monoclinic Co4SrO8 (No. 12) by r2SCAN+U shifted to the HSE06 gap -> RI at 589 nm (close to the ab-plane normal) 2.17, b-axis refractive index at 589 nm 2.69, real part of the refractive index at 589 nm with the electric field 4° off the a axis 2.80
MgTi3Co4 (R-3m) by r²SCAN -> total magnetic moment per atom 0.25 μ_B/atom
tetragonal In2Pd2Ni2ZrHf (No. 115) by r²SCAN -> absorptive part of the interband relative permittivity at 0.5 eV 47, absorptive part of the interband relative permittivity at 0.75 eV 48, absorptive part of the interband relative permittivity at 1 eV 34, absorptive part of the interband relative permittivity at 1.25 eV 18, absorptive part of the interband relative permittivity at 1.5 eV 12, absorptive part of the interband relative permittivity at 2 eV 15
monoclinic MoW (No. 11) by r²SCAN -> total DOS at the Fermi energy calculated with SOC 0.45 per eV per atom
orthorhombic SnZnCs2 (No. 63) by r²SCAN -> conduction-band density-of-states effective mass 0.96 mₑ, CB effective density of states at 300 K 2.4e+19 cm⁻³, energy separation between the two lowest conduction bands 0.23 eV, hole effective mass mp* 1.4 mₑ, DOS effective mass m*_DOS (holes) 1.5 mₑ, NV (300 K) 4.8e+19 cm⁻³
Sc2Co5B4 (Fmmm) by r²SCAN -> lightness (L*) 76, a* value 4, b* value 4, colour coordinate C* (CIELAB) 5
monoclinic BaSi2O5 by r²SCAN -> dE_g/dP 67.5 meV/GPa, theoretical derivative of the band gap with respect to ln V -3.74 eV, theoretical derivative of the smallest direct gap with respect to ln V -3.74 eV, bulk modulus B 55.4 GPa
Cs5Mn2S6 (C2/c) by r2SCAN+rVV10 -> D(EF) 0.64 per eV per atom